First-principles data

atomic Cl adsorbed on Ni-terminated δ-Ni2Si(100) (axes b < a < c) precovered with 5.7 CO per nm² (1.05 nm² cell) was studied in rev-vdW-DF2, where its minimum adsorbate–surface Cl–Si distance equals 2.27 Å and its minimum adsorbate–surface Cl–Ni distance equals 2.32 Å. Within rev-vdW-DF2, Cl_ad on the Si-terminated TaSi2(10-12) slab already carrying 15.7 F adatoms per nm² (A = 1.53 nm²) (remark: the surface itself rearranges; the layer rearranges into a lower form than its reference; the search may have missed a lower arrangement of the layer; may include a further rebuilding of the surface) is found to have a minimum adsorbate–surface Cl–Si distance of 2.10 Å.